Compound & Space group & Functional & Remark & Onset of direct absorption at 1 per μm [eV] & Calculated onset above band gap [eV] & Onset of direct absorption at 10 per μm [eV] & Direct absorption at 589 nm [per μm] & Efficiency of an ideal solar cell 0.5 μm thick by direct absorption [%] \\
\hline
Tl$_2$UO$_2$F$_4$ & #12 & r2SCAN+rVV10 shifted to the HSE06 gap & - & 4.08 & 0.12 & 5.92 & 0.00 & 0.0 \\
Sr$_2$Si$_2$O$_5$(OH)$_2$·H$_2$O & #43 & r2SCAN shifted to the HSE06 gap & - & 7.29 & 0.49 & 8.23 & 0.00 & 0.0 \\
Sr$_3$MnBr$_8$ & #21 & r2SCAN+U+rVV10 shifted to the HSE06 gap & - & 5.62 & 0.68 & 5.92 & 0.00 & 0.0 \\
RbH$_2$Cl$_3$ & #15 & r2SCAN shifted to the HSE06 gap & - & 6.90 & 0.11 & 7.59 & 0.00 & 0.0 \\
Rb2EuBr4 & Pbam & r2SCAN+rVV10 shifted to the HSE06 gap & - & 3.58 & 0.46 & 4.78 & 0.00 & 1.6 \\
Co$_2$O(CO$_3$)$_2$ & #5 & r2SCAN+U shifted to the HSE06 gap & - & 3.10 & 0.00 & 3.53 & 0.00 & 3.4 \\
InPS$_{2}$Se$_{2}$ & P1, triclinic & r2SCAN+rVV10 shifted to the HSE06 gap & - & 3.14 & 0.26 & 3.44 & 0.00 & 2.9 \\
Rb$_2$TiW$_3$O$_{12}$ & #5 & r2SCAN shifted to the HSE06 gap & - & 4.51 & 0.21 & 4.79 & 0.00 & 0.0 \\
RbBS$_2$ & #167 & r2SCAN+rVV10 shifted to the HSE06 gap & - & 4.10 & 0.27 & 4.40 & 0.00 & 0.0 \\
Ba$_2$CuF$_6$ & #139 & r2SCAN shifted to the HSE06 gap & - & 4.36 & 0.56 & 4.41 & 0.00 & 0.0 \\
DySbI$_6$ & #5 & r2SCAN+rVV10 shifted to the HSE06 gap & 4f levels left out & 3.12 & 0.10 & 3.23 & 0.00 & 3.1 \\
ZnCoGe$_2$O$_6$ & #2 & r2SCAN+U shifted to the HSE06 gap & - & 4.04 & 1.09 & 4.93 & 0.00 & 0.6 \\
KBS$_4$O$_{14}$ & #9 & r2SCAN shifted to the HSE06 gap & - & 8.45 & 0.59 & 9.04 & 0.00 & 0.0 \\
BaPbBe$_2$F$_8$ & #12 & r2SCAN shifted to the HSE06 gap & - & 7.07 & 0.00 & 7.14 & 0.00 & 0.0 \\
NaYbMnO$_3$ & #63 & r2SCAN+U shifted to the HSE06 gap & - & 2.78 & 0.18 & 2.84 & 0.00 & 6.3 \\
C$_{15}$H$_{12}$BrN$_3$O & #4 & r2SCAN+rVV10 shifted to the HSE06 gap & - & 3.94 & 0.18 & 4.27 & 0.00 & 0.1 \\
Ga$_3$O$_3$(PO$_4$) & #160 & r2SCAN shifted to the HSE06 gap & - & 5.67 & 0.24 & 6.74 & 0.00 & 0.0 \\
Na$_2$Sr$_5$Cl$_{12}$ & #12 & r2SCAN+rVV10 shifted to the HSE06 gap & - & 6.34 & 0.26 & 7.39 & 0.00 & 0.0 \\
Sr$_2$ZnSe$_3$ & #62 & r2SCAN+rVV10 shifted to the HSE06 gap & - & 2.97 & 0.08 & 3.66 & 0.00 & 4.8 \\
RbPu(AsO$_4$)$_2$ & #2 & r2SCAN shifted to the HSE06 gap & - & 3.01 & 0.32 & 3.68 & 0.00 & 4.4 \\
SO2Cl2 & Fdd2 & r2SCAN+rVV10 shifted to the HSE06 gap & - & 5.61 & 0.10 & 6.06 & 0.00 & 0.0 \\
KCdPuCl$_6$ & #163 & r2SCAN+rVV10 shifted to the HSE06 gap & - & 5.49 & 1.82 & 5.84 & 0.00 & 0.0 \\
C$_6$H$_5$Cl$_2$N & #14 & r2SCAN+rVV10 shifted to the HSE06 gap & - & 4.54 & 0.08 & 4.55 & 0.00 & 0.0 \\
C5H6NO3P & Pna21 & r2SCAN+rVV10 shifted to the HSE06 gap & - & 4.85 & 0.14 & 5.20 & 0.00 & 0.0 \\